DFT results

the reaction SiH2Br2* → SiH2Br* + Br* on Mo(110) by rev-vdW-DF2 (remark: this method missed its lab check; it probably has a faster way to split; further bonds break past the saddle) → activation barrier from the adsorbed reactant 0.08 eV, energy of the transition state relative to the gas-phase reactant -2.64 eV
CH3C* → CH3* + C* on Ru(0001) by r2SCAN+rVV10//rev-vdW-DF2 (remark: the same calculation in rev-vdW-DF2 missed its lab check; a stray imaginary mode, so a lower structure may lie near) → activation barrier from the adsorbed reactant 1.44 eV
the reaction Rh(acac)(cod)* → Rh(cod)* + acac* on Rh(111) precovered with 3.8 NH per nm², 1.57 nm² cell, acac: acetylacetonate, cod: 1,5-cyclooctadiene by optB88-vdW//rev-vdW-DF2 (remark: the same calculation in rev-vdW-DF2 missed its lab check on clean surfaces' barriers; DFT didn't follow the whole path) → activation barrier from the adsorbed reactant 0.37 eV
CH3NHCH(a) → CH3NHC(a) + H(a) on the Ir(111) facet by optB88-vdW//rev-vdW-DF2 (remark: the same calculation in rev-vdW-DF2 missed its lab check) → activation barrier from the adsorbed reactant 0.86 eV